DFT results

Rb2NpBr4F2 (C2/m, monoclinic) by r2SCAN+rVV10 -> E_form -2.46 eV per atom